According to HSE06, the La2O6PtZn (010) surface (P2_1/c) (11.4 Å film) has a theoretical band-gap energy of 1.94 eV.